Simulation summary

| crystal | symmetry | system | functional | result |
|---|---|---|---|---|
| BeSO4 | I-4, #82 | 1.5 GPa | DFT-PBEsol | change in volume -4.583 % |
| LaScMo10 | I4/mmm, #139 | - | r2SCAN+D3(BJ)-ATM | energy of formation 0.19 eV/atom |
| H6S2IBr | R3m, #160 | - | PET-OMAD-S+D3(BJ) (machine-learned potential) | elastic constant C44 12.56 GPa; highest zone-centre vibration of the computed cell 2097 cm⁻¹; energy of mixing from H3SBr and H3SI in the R3m structure 1.613 meV/atom; Poisson's ratio (Hill average) 0.287 |
| Na2SnF6 | P-31m, #162 | - | SG4 | energy of formation -2.63 eV/atom |